r2SCAN+U run on Cu2FeGaRh2O7 (R3m) finished: modulus of rigidity = 52 GPa, E = 144 GPa
DFT (r2SCAN) run on Fe10 Sn5 Ta2 Ti3 (I4/mmm, no. 139) finished: modulus of rigidity = 85 GPa, E = 213 GPa
r2SCAN+U run on rutile-type vanadium(II) fluoride finished: modulus of rigidity = 29 GPa, E = 80 GPa
r2SCAN+rVV10 run on orthorhombic silver indium selenide finished: modulus of rigidity = 12 GPa, E = 34 GPa
DFT (r2SCAN) run on B1 Be3 Si2 Zr3 (P6̄2m, no. 189) finished: modulus of rigidity = 137 GPa, E = 316 GPa
DFT (r2SCAN) run on orthorhombic perovskite CaCrO₃ finished: modulus of rigidity = 108.9 GPa, E = 275 GPa
DFT (r2SCAN) run on Be1 Co1 W1 (Imma, no. 74) finished: modulus of rigidity = 139 GPa, E = 349 GPa
r2SCAN+U+rVV10 run on Cl6 Fr4 Mn1 (R3̄c, no. 167) finished: modulus of rigidity = 9 GPa, E = 23 GPa
DFT (r2SCAN) run on Co6BeSi12 (Cm) finished: modulus of rigidity = 81 GPa, E = 212 GPa
DFT (r2SCAN) run on Fe4CoPt3 (P4/mmm) finished: modulus of rigidity = 64 GPa, E = 174 GPa
DFT (r2SCAN) run on Ni1 Pt1 Y1 (Imma, no. 74) finished: modulus of rigidity = 66 GPa, E = 174 GPa
DFT (r2SCAN) run on Fe1 Mo1 (R3̄m, no. 166) finished: modulus of rigidity = 80 GPa, E = 211 GPa
DFT (r2SCAN) run on Ir1 Rh4 Zr1 (Cmmm, no. 65) finished: modulus of rigidity = 133 GPa, E = 339 GPa
r2SCAN+U run on Cr1 Cu2 O5 (C2/c, no. 15) finished: modulus of rigidity = 38 GPa, E = 100 GPa
DFT (r2SCAN) run on PuCmFe₄ (R3̄m, no. 166) finished: modulus of rigidity = 25 GPa, E = 70 GPa
DFT (r2SCAN) run on Be1 Co2 Ti1 (P4/mmm, no. 123) finished: modulus of rigidity = 100 GPa, E = 250 GPa
DFT (r2SCAN) run on Cr2 Ge1 In1 Ti4 (P4̄m2, no. 115) finished: modulus of rigidity = 56 GPa, E = 142 GPa
DFT (r2SCAN) run on Nb₃Al (triniobium aluminide) (P4/mmm, no. 123) finished: modulus of rigidity = 61 GPa, E = 162 GPa
DFT (r2SCAN) run on Sc2Pd4GaGe (P4/mmm) finished: modulus of rigidity = 26.7 GPa, E = 75 GPa
r2SCAN+rVV10 run on Cu1 Ga1 Te4 Zn2 (I4̄2m, no. 121) finished: modulus of rigidity = 27 GPa, E = 69 GPa
r2SCAN+U+rVV10 run on Fe3 In2 Mn1 O9 (Cmcm, no. 63) finished: modulus of rigidity = 72 GPa, E = 191 GPa
DFT (r2SCAN) run on Lu3 N1 Zn1 (Pm3̄m, no. 221) finished: modulus of rigidity = 80 GPa, E = 190 GPa
DFT (r2SCAN) run on Hf1 Sb1 Tc1 (I4/mmm, no. 139) finished: modulus of rigidity = 49.6 GPa, E = 131 GPa
DFT (r2SCAN) run on Pd12 Sc1 Ti3 (Im3̄m, no. 229) finished: modulus of rigidity = 92.2 GPa, E = 238 GPa
DFT (PBEsol) run on Co1 Hf4 Pd5 Sn4 (P4̄2m, no. 111) finished: modulus of rigidity = 44 GPa, E = 121 GPa
DFT (r2SCAN) run on F6 Mn1 Sr1 (R3̄, no. 148) finished: modulus of rigidity = 30 GPa, E = 77 GPa
r2SCAN+rVV10 run on SiO2 (P2) finished: modulus of rigidity = 24 GPa, E = 56 GPa [measured: SiO2 (amorphous, fused quartz): Young's modulus 73 GPa; SiO2 (amorphous, silica glass): shear modulus 31.2 GPa]
DFT (PBEsol) run on Co1 Mg1 N1 (P4₂/mmc, no. 131) finished: modulus of rigidity = 64 GPa, E = 165 GPa
r2SCAN+U run on Fe6 Ga1 In7 O21 (P6₃/m, no. 176) finished: modulus of rigidity = 76 GPa, E = 201 GPa
DFT (r2SCAN) run on Co1 Ni3 Si4 (Pm, no. 6) finished: modulus of rigidity = 91 GPa, E = 236 GPa
DFT (r2SCAN) run on Al1 Co1 In2 O6 (Amm2, no. 38) finished: modulus of rigidity = 83 GPa, E = 218 GPa
DFT (r2SCAN) run on Ho3 Li1 S4 (Pm3̄m, no. 221) finished: modulus of rigidity = 57.9 GPa, E = 144 GPa